oxygen adsorbed on V(110) strained by -4.95% / r2SCAN (VASP, free layers: 2, k points: 12, layers: 4) / adsorption energy E_ads of O at 1/4 monolayer: -5.16 eV / differential O adsorption energy from 1/4 to 1/2 ML: -4.24 eV / O adsorption energy (θ = 1/2 → 1 ML): -3.07 eV
oxygen on Co(0001) at +2% strain / BEEF-vdW (VASP) / adsorption energy E_ads of O at 1/4 monolayer: -2.64 eV / differential O adsorption energy from 1/4 to 1/2 ML: -1.79 eV / work-function change Δφ at 1/4 monolayer: 0.59 eV / ν_⊥(O) at 1/4 ML: 462 cm⁻¹